Task: estimate the rev-vdW-DF2 result for AlH(CH3) adsorbed on Al-terminated θ-CuAl2(001) precovered with 2.2 Me-amd per nm² (1.83 nm² cell, Me-amd: N,N'-dimethylacetamidinate) (remark: this method missed its lab check on clean surfaces; the layer has a lower arrangement that the search missed; the clean surface's cell may differ in width).
Answer: E<sub>ads</sub> − E<sub>ads</sub>(clean surface), positive if weaker -0.17 eV

Q: What does r²SCAN give for an O atom (bonded to 1 In and 2 Ga; 2.95 Å from the defect) at an O vacancy (charge 0; the missing O was bonded to 1 In and 3 Zn; nearest metals In at 1.4 Å, Zn at 1.9 Å, Zn at 2.0 Å, Zn at 2.2 Å and Zn at 3.2 Å) in amorphous multicomponent oxide with In, Ga and Zn cations in a mole ratio of 2:1:3 (remark: such values missed their lab check; a learned potential made the glass)?
A: The electric quadrupole coupling constant C_Q of the O-17 nucleus is 4.37 MHz and the electric field gradient asymmetry parameter is 0.40.

Task: estimate the RPBE on r2SCAN geometries result for Y on Al's site in AuAl2 [Fm-3m] (remark: not checked against measurements; may not be converged with the cell's size).
Answer: Y impurity formation energy, referenced to bulk Y and bulk Al 0.42 eV

Task: estimate the r²SCAN result for a free-standing 0.45 nm thick (10-11) film of Ti [P63/mmc] (4 atomic layers, both faces Ti-terminated and cut 0.37 Å above the next layer) (remark: magnetic here, unlike the bulk, perhaps spuriously).
Answer: density of states at the Fermi level 0.0839 states/(eV atom)

Task: estimate the r2SCAN on HSE06 geometries result for N on O's site next to a vacancy of In in InGaZnO4 [P2/m] (Ga and Zn ordered in rows, charge +1, spin 1/2, on the In site with 6 O at a mean 2.19 Å and the O site with 1 Ga and 3 In at a mean 2.15 Å, about C1 symmetry, nucleus: In with 6 O at 2.13 to 2.42 Å, 2.84 Å from the atom with the most spin).
Answer: indium-115 quadrupole coupling constant eQV_zz/h 195 MHz and integrated spin magnetization in the atom's Voronoi volume 0.002 electrons

Q: What does harmonic transition-state theory on optB88-vdW//rev-vdW-DF2 give for the reaction HCl* → Cl* + H* on Si-terminated NiSi2(111) precovered with 5.2 Cl per nm² (1.15 nm² cell) (remark: the same calculation in rev-vdW-DF2 missed its lab check on clean surfaces' barriers; any barrier to entering the layer is left out)?
A: The common logarithm of the reaction probability per surface collision from the gas phase at 300 °C, layer blocking not included is -2.1.

Q: What does harmonic transition-state theory on optB88-vdW//rev-vdW-DF2 give for the reaction Rh(CH2CHCH2)(CO)2* → Rh(CH2CHCH2)(CO)* + CO* on Si-terminated MnP-type RhSi(011) (axes b < a < c) precovered with 7.6 CH3 per nm² (1.58 nm² cell) (remark: the same calculation in rev-vdW-DF2 missed its lab check on clean surfaces' barriers; the barrier may be far too high, as the path may not begin at the reactant's lowest pose; the layer rearranges into a higher form than its reference, and a lower one may exist; the search may have missed a lower arrangement of the layer; may be too fast, as any rise to the separated fragments isn't counted)?
A: The common logarithm of the reaction probability per surface collision from the gas phase at 300 °C, layer blocking not included is -10.2.

Q: What does DD-RSH-CAM give for a Na-for-Dy substitution in dysprosium sesquioxide [Ia-3] (on the 8a site with 6 O neighbours at a mean 2.28 Å)?
A: The r<sub>min</sub>(Na–O), charge state q = -2 is 2.42 angstrom and the distance of the Na atom from the lattice site, charge -2 is 0.02 angstrom.

Q: What does HSE06 on r2SCAN geometries give for an O atom (bonded to 1 In, 2 Ga and 1 Zn; 2.53 Å from the defect) at an O vacancy holding one H (charge -1; as H on metal; the missing O was bonded to 1 In and 2 Ga; nearest metals In at 1.7 Å, Ga at 1.9 Å, Ga at 1.9 Å, Ga at 3.2 Å and Ga at 3.6 Å) in amorphous multicomponent oxide with In, Ga and Zn cations in a mole ratio of 1:4:1 (remark: such values missed their lab check; a learned potential made the glass; metals trap two of the electrons, and in HSE06 such forms are almost never as stable as charge +1)?
A: The electric quadrupole coupling constant C_Q of the O-17 nucleus is -3.53 MHz.

Task: estimate the rev-vdW-DF2 result for HfCpCl3 adsorbed on Hf/N-terminated HfN(100) (remark: this method missed its lab check on binding energies).
Answer: adsorption free energy in the harmonic approximation at 200 °C and 10 Pa -1.95 eV, adsorption free energy in the harmonic approximation at 300 °C and 10 Pa -1.65 eV and adsorption free energy in the harmonic approximation at 400 °C and 10 Pa -1.34 eV

Task: estimate the r²SCAN result for an O atom (bonded to 2 In and 2 Zn; 3.27 Å from the defect) at an O vacancy holding one H (charge -1; as H on metal; the missing O was bonded to 4 Zn; nearest metals Zn at 1.7 Å, Zn at 1.8 Å, Zn at 1.9 Å, Zn at 2.1 Å and Zn at 3.2 Å) in a-InZnO (In:Zn = 1:5) (remark: not checked against measurements; a learned potential made the glass; it may ionize in a larger cell; metals trap two of the electrons, and in HSE06 such forms are almost never as stable as charge +1; without the cell's charged background, about 0.2 eV higher per unit of positive charge; with the core hole its sign may differ).
Answer: ΔE<sub>B</sub>(O 1s, initial state) with respect to the pristine-film O average 0.06 eV and change in the atom's initial-state O 1s binding energy on introducing the defect -0.12 eV

Task: estimate the r2SCAN on HSE06 geometries result for interstitial Cr in germanium-I (at the measured lattice, charge +1, spin 5/2, about Td symmetry, nucleus: Cr with 10 Ge at 2.57 to 2.86 Å, part of the defect and with the most spin) (remark: transition-metal guests' couplings missed their lab check; the orbital term is left out, and may be large; in a test radical the isotropic part was over 25% off the all-electron value).
Answer: ⁵³Cr isotropic hyperfine parameter a 9.29 MHz and b(⁵³Cr) (hyperfine convention A∥ = a<sub>iso</sub> + 2b) 0.00 MHz

Task: estimate the rev-vdW-DF2//r2SCAN+rVV10 result for SiH2(NHtBu)2 adsorbed on bare β-Ga2O3(010) (coverage 0.49 per nm², reacted: split into SiC4H11N (on Ga and O) and C4H11N (unbound), 1 Si-H and 1 Si-N bonds opened and 1 N-H bond formed) (remark: not checked against measurements; the surface is metastable, as it has a lower form; other products may be lower).
Answer: reactive adsorption energy relative to the gas-phase molecule (negative = exothermic) -3.67 eV

Q: What does r2SCAN on HSE06 geometries give for an Ir-for-Al substitution in alpha-aluminum(III) oxide [R-3c] (charge -1, spin 1/2, about C1 symmetry)?
A: The net spin magnetization summed over all Al sites is 0.00 electrons, the net spin magnetization summed over all Ir sites is 0.71 electrons and the net spin magnetization summed over all O sites is 0.28 electrons.

Q: What does harmonic transition-state theory on optB88-vdW//rev-vdW-DF2 give for the elementary step Rh(hfac)(CO)<sub>2</sub>* → Rh(hfac)(CO)* + CO* on B-precovered Rh(211) (11.2 B/nm²) (1.78 nm² cell, hfac: hexafluoroacetylacetonate) (remark: the same calculation in rev-vdW-DF2 missed its lab check on clean surfaces' barriers; may be too fast, as any rise to the separated fragments isn't counted)?
A: The 200 °C forward rate constant, log10(k/s⁻¹) is 11.9, the 300 °C forward rate constant, log10(k/s⁻¹) is 12.1, the 400 °C forward rate constant, log10(k/s⁻¹) is 12.3 and the log10 of the reaction probability per gas-surface collision at 300 °C is 0.0.

Q: What does r2SCAN ΔSCF give for an In atom (neighbours O at 2.08, 2.15, 2.16, 2.22 and 2.44 Å; H at 1.82 Å; nearest metal Ga at 3.03 Å; 1.82 Å from the defect) at an O vacancy holding one H (charge -1; as H on metal; the missing O was bonded to 3 In and 1 Ga; nearest metals In at 1.6 Å, Ga at 1.7 Å, In at 2.4 Å, In at 2.4 Å and Ga at 3.6 Å) in a-InGaO (In:Ga = 1:1) (remark: not checked against measurements; a learned potential made the glass; metals trap two of the electrons, and in HSE06 such forms are almost never as stable as charge +1; without the cell's charged background, about 0.2 eV higher per unit of positive charge)?
A: The In 3d binding energy relative to the average for indium in the defect-free film is -0.01 eV.